Calculated properties

Q: What does DFT-PBEsol give for Sr2ZrO3F2 [P4/nmm]?
A: The formation energy is -3.49 eV per atom.

Q: What does DFT (LDA) give for W3B2 [P4/mbm, no. 127]?
A: The formation energy is -0.31 eV per atom.